1. an O vacancy with added N near the interface of amorphous SiO2 on amorphous InGaZnO4 (model 2), 0.4 Å into the amorphous SiO2 from interface 1: r²SCAN (remark: one site in one model; the same calculation in HSE06 missed its lab check) E(0/-1) − EV, with EV of amorphous InGaZnO4 0.59 eV
2. bare, unpassivated (-111) surface of the monoclinic polymorph of HfO2, O atom (bonded to C, and to Hf of the surface) of intact adsorbed HCOOH, θ = 0.76 nm⁻²: PBEsol ΔSCF on r2SCAN+rVV10 geometries (remark: its lab check passed, but had no case like this; at best metastable, as a reacted form is lower) EB(O 1s) (adsorbate-free surface E_vac = 0, calibrated to one experimental line) 536.47 eV, O 1s relative binding energy (substrate line set to zero) 0.81 eV
3. amorphous InGaZnO4, O atom (of those within 4 Å) whose 1s level changes most at an O vacancy (charge +2): HSE06 ΔSCF on r2SCAN geometries (remark: not checked against measurements; a learned potential made the glass; some sites include a lasting rearrangement of the glass) 1σ of the O 1s CLS (N = 64 sites) 0.40 eV
4. pristine Ru(0001), Cl atom (in ClSi; bonded to Si) of reacted SiCl2 (split into ClSi (on Ru) and Cl (on Ru)), θ = 0.99 nm⁻²: r2SCAN on r2SCAN+rVV10 geometries (remark: other products may be lower) net Bader charge of the chlorine atom in the ground state -0.74 e, final-state Bader charge of Cl, including the core-hole charge -0.08 e, Bader electrons gained by the adsorbate upon core-hole creation (overestimates the charge transfer) 0.90
5. (101)-oriented alpha-cristobalite SiO2 with 4.9 Q3 Si-OH surface sites per nm², band of the O-H stretch of OH bonded to Si (2 modes per cell) at the reacting site before the step O-H* + Hf(MeCp)2Me(OMe) → O-Hf(MeCp)2(OMe)* + CH4, 1.6 nm² supercell: r2SCAN+rVV10 (remark: such values missed their lab check in r2SCAN+rVV10) intensity-weighted band center in the harmonic approximation 3773 cm^-1, Morse-estimated fundamental ν01 3582 cm^-1, harmonic band position after H → D exchange 2747 cm^-1
6. hydroxylated α-Al2O3(1-102), with 4.1 terminal OH and 4.1 bridging OH per nm², surface O atom (bonded to 4 Al; 3.5 Å below the surface's top heavy atom; O-Al 1.83 to 2.13 Å; one of 5 alike): r2SCAN ΔSCF on r2SCAN+rVV10 geometries O 1s binding energy (referenced to the vacuum level, calibrated to one measured line) 535.55 eV, O 1s relative binding energy (substrate line set to zero) -0.27 eV, O 1s XPS shift due to initial-state effects, measured from the substrate's own peak -0.29 eV, final-state term of ΔEB(O 1s) relative to the substrate peak 0.02 eV
7. (Mg, Hf)-codoped w-Al0.67Sc0.33N with Mg on 2.08% and Hf on 2.08% of cation sites, relaxed lattice parameters and positions (zero stress), one Al30Sc16HfMgN48 SQS, no configurational averaging: LDA piezoelectrically stiffened longitudinal sound velocity along the c axis 8.18 km/s
8. rhodium metal in Fm-3m, cubic, vanadium replacing rhodium at the intrinsic stacking fault on the (111) plane: r²SCAN (remark: not checked against measurements) ΔE_seg (site adjacent to the fault plane, nearest position, negative = segregation favored) -0.161 eV
9. molybdenum in Im-3m, cubic, (7 5 0)-oriented surface, vicinal to (110), no surface reconstruction: r2SCAN+rVV10 on rescaled PBEsol geometries (remark: not checked against measurements) surface energy 3.58 J/m^2 [experimental value: Mo (Im-3m): mean surface energy 2.6 J/m²]
10. an isolated pair of neutral Mn and Cs atoms, lowest electronic state found, positive if the Cs end is positive: scalar-relativistic r2SCAN net electric dipole at a pair distance of 1.3 Å -0.35 D, net electric dipole at a pair distance of 1.4 Å -0.23 D, net electric dipole at a pair distance of 1.5 Å -0.20 D, net electric dipole at a pair distance of 1.6 Å 0.15 D, net electric dipole at a pair distance of 1.8 Å 2.41 D, net electric dipole at a pair distance of 2 Å 5.59 D
11. gas-phase dissociative ionization e⁻ + MgH(NEtMe) → Mg(NEtMe) + H⁺ + 2 e⁻: r2SCAN-D4//ωB97X-D3(BJ) (remark: not checked against measurements) thermochemical threshold at 0 K 16.46 eV
12. gaseous GeHMe2Cl, name: chlorodimethylgermane: ωB97M-V//ωB97X-D3(BJ) (remark: not checked against measurements; the ion is at best metastable; a dipole-bound anion wouldn't show in this basis) adiabatic electron affinity -0.17 eV
13. HfZrO4 in Pc, Be migration by the interstitial mechanism, an ordered alloy, path: the lowest for long-range travel along one line, charge +2: HSE06 (remark: not checked against measurements) E_mig 0.93 eV
14. HCl* → Cl* + H* on O-precovered Ir(111) (5.8 O/nm²), 1.03 nm² surface supercell: r2SCAN+rVV10//rev-vdW-DF2 (remark: the same calculation in rev-vdW-DF2 missed its lab check on clean surfaces' barriers; an adsorbed state may be short-lived) barrier height from the adsorbed reactant to the transition state 0.21 eV
15. Bi5 cluster on H-terminated Si(111) (one H per top Si atom), best structure from the search, no reaction with the substrate: r2SCAN+rVV10 (remark: this method missed its lab check) cohesive energy per atom of the adsorbed cluster, including its bonding to the surface, vs. free atoms (positive = bound) 1.95 eV, fragmentation energy into adsorbed clusters of 3 and 2 atoms 2.46 eV
16. B out-diffusion at Al-terminated Al3Ta(110), 1.4 B nm⁻², initial state: lowest-energy site 2.15–5 Å deep, final state: lowest-energy site ≤ 2.15 Å deep: rev-vdW-DF2 + harmonic transition-state theory (remark: not checked against measurements) log₁₀ k (T = 200 °C, k in s⁻¹) -9.9, log₁₀ k (T = 300 °C, k in s⁻¹) -5.8, log₁₀ k (T = 400 °C, k in s⁻¹) -3.0
17. amorphous InGaZnO_x (In/Ga/Zn molar ratio 2/1/2), O atom (bonded to 2 In and 1 Ga; to 2 In, 1 Ga and 1 Zn without the defect; 2.78 Å from the defect) at an O vacancy holding one H (charge +1; as H on metal; the missing O was bonded to 3 In and 1 Ga; nearest metals Ga at 1.9 Å, In at 2.2 Å, In at 2.4 Å, In at 2.5 Å and Ga at 3.4 Å): r²SCAN (remark: such values missed their lab check; a learned potential made the glass) NQCC C_Q for ¹⁷O 3.57 MHz, asymmetry ηQ of the quadrupole coupling tensor 0.64
18. beta-gallium(III) oxide in C2/m, monoclinic, W replacing Ga, Ga site, CN = 6 (O), d_avg = 2.00 Å, M = 0 μB (q = +3), 1 μB (q = +2): r²SCAN (remark: such values missed their lab check) luminescence band width at 0 K for capture of an electron by the defect with charge +3 0.53 eV
19. gaseous HfMe3, name: trimethylhafnium: ωB97M-V without VV10//ωB97X-D3(BJ) magnitude of the dipole moment 0.54 D
20. tungsten in Im-3m, cubic, random distribution of P on the W sublattice, defect-to-lattice-site ratio 3.0:100: PBEsol typical dNN(P–P) 5.29 angstrom, typical interatomic distance from phosphorus to the closest tungsten atom 2.67 angstrom, typical dNN(W–W) 2.71 angstrom
21. a-WO3 with 4.1 OH/nm² (W native oxide model), reaction O-H* + HfCp2Cl2 → O-Hf(C5H5)Cl2* + CpH (HfCp2Cl2 = dichlorobis(cyclopentadienyl)hafnium), 1.46 nm² supercell, gas pressure 10 Pa: transition-state theory on optB88-vdW//r2SCAN+rVV10 (remark: r2SCAN+rVV10 missed its lab check on sticking probabilities; a lower path may exist; one patch of a glass that a learned potential made; with estimated vibrations) log10[k(250 °C)/s⁻¹] for the adsorbed precursor state reacting 0.4
22. LuPb3 in Pm-3m, cubic, DFT-r2SCAN optimised crystal structure: PBEsol + Boltzmann transport with a constant mean free path (remark: the same calculation in r2SCAN missed its lab check) ordinary low-field Hall coefficient RH at 295 K (negative for electrons) 3.09 ×10⁻¹⁰ m³/C
23. β-Si3N4(0001) with 6.0 NH2 and 6.0 NH per nm², band of the antisymmetric deformation of CH3 bonded to N (mixed with the umbrella of CH3 bonded to N; 8 modes per cell) at the reacting site after the step N-H* + SiMe2(NMe2)2 → N-SiMe(NMe2)2* + CH4, 1.5 nm² cell: rev-vdW-DF2 (remark: not checked against measurements; the product may have lower forms) IIR per cell (E ⊥ surface) 31 km/mol
24. combined attack of HF and H3O⁺ in water that cleaves the Zr–N bond of the oxidized zirconium nitride surface model ZrF3-NHZr(OH)3, pathway with the new ligand coordinating to the metal first, 3 additional explicit waters, preformed etchant complex at 1 mol/L: r2SCAN-D4/SMD//B3LYP-D4 (remark: this method missed its lab check; the change with temperature is unreliable; the metal has fewer neighbors than in many solids, so may react far more easily than its film; the metal may hold too few waters; ωB97M-V's barriers on metals are below measured ones; forms with a further bridge, which can be much lower, were left out) log10 of the Eyring rate constant per bond (s⁻¹) at 80 °C and 1 M preassociated etchant 3.9
25. 4H-silicon carbide, pair made of B replacing Si and O replacing C, 4H polytype, charge 0, spin 1/2, on the hexagonal site of C and the quasi-cubic site of Si, about Cs symmetry, nucleus: Si with 4 C at 1.88 to 1.92 Å, 2.63 Å from the atom with the most spin: HSE06 Voronoi atomic spin population ρ 0.046 electrons, s-projected spin magnetization within the atom's PAW sphere 0.001 electrons, integrated p spin density inside the atomic PAW sphere 0.006 electrons, d contribution to the site's PAW-sphere spin magnetisation 0.010 electrons
26. Si0.5Ge0.5(100), with OH on each dimer's Si and H on its Ge, on alternate sides of the row, O atom (bonded to Mo; one of 2 alike) of intact adsorbed MoO2Cl2, coverage 0.82 per nm²: r2SCAN ΔSCF on r2SCAN+rVV10 geometries (remark: its lab check passed, but had no case like this; one random arrangement of the alloy; at best metastable, as a reacted form is lower; less sure, as electrons probably drifted into a level that the hole pulls down) EB(O 1s) (adsorbate-free surface E_vac = 0, calibrated to one experimental line) 535.14 eV
27. aqueous-phase water attack that breaks the Si-O bond of the Si oxynitride model cluster Si(NH2)(OH)2-OSiH3, 3 additional explicit water molecules, pure water, associative mechanism: PBE0-D3(BJ)/SMD//B3LYP-D4 (remark: this method missed its lab check; the change with temperature is unreliable; probably overstates the barrier, as another protonated group would leave first) common logarithm of the transition-state theory (TST) rate per bond per second in pure water at 80 °C 3.1, common logarithm of the transition-state theory (TST) rate per bond per second in pure water at 160 °C 3.4
28. rutile titania, Sr replacing Ti, μi = μi(pure element) for every species: rev-vdW-DF2 with HSE06 band edges (remark: not converged with the cell's size; not checked against measurements) formation energy for EF in the middle of the band gap 4.44 eV, defect charge state q (EF at midgap) -2 e
29. gaseous SiH3(OiPr), name: isopropoxysilane: ωB97X-D3(BJ) stockholder (Hirshfeld) charge on Si 0.37 e, Hirshfeld charge on each terminal H atom bonded to the central Si -0.09 e, Hirshfeld charge of the isopropoxy group -0.12 e
30. wurtzite AlN (0001) slab model (space group P63mc, 3 cation layers, no substrate), 2×2 lateral cell of 33 Å², positive face decorated with OH⁻ and negative face with H⁺, 3 per face per cell: HSE06 on r2SCAN+rVV10 geometries (remark: not checked against measurements; rough, as the bare film leaves this phase) H2O uptake energy of the bare film, normalised to the number of charge pairs placed on its faces (negative if favourable) -2.556 eV
31. rhodium silicide in Pnma, orthorhombic, freestanding 0.31-nm-thick (010)-oriented thin film, 2 monolayers, 300 K, transport along [100]: PBEsol on rescaled r2SCAN geometries (remark: not checked against measurements; very sensitive to the Fermi level) width-normalized ballistic conductance at ΔEF = -0.2 eV 2.67 G₀/nm, width-normalized ballistic conductance at ΔEF = -0.1 eV 2.57 G₀/nm, width-normalized ballistic conductance at ΔEF = +0.1 eV 1.64 G₀/nm, width-normalized ballistic conductance at ΔEF = +0.2 eV 2.20 G₀/nm
32. amorphous MoO3 with 4.1 OH/nm² (model of the native oxide on Mo), reaction [C4H9S]* + HfCl4 → Cl* + [C4H9S]HfCl3 at a full inhibitor layer of butanethiol (bound by BuSH + OH* → C4H9S* + H2O; 4.1 per nm²), less one molecule per cell,, 1.46 nm² supercell, gas pressure 10 Pa: transition-state theory on rev-vdW-DF2//r2SCAN+rVV10 (remark: not checked against measurements; no saddle was found; one patch of a glass that a learned potential made; the products lie above the transition state; with estimated vibrations) log10 of the net turnover frequency in s⁻¹ at 150 °C, neglecting competing reactions -2.2, log10 of the net turnover frequency in s⁻¹ at 250 °C, neglecting competing reactions -0.4, log10 of the net turnover frequency in s⁻¹ at 350 °C, neglecting competing reactions 0.7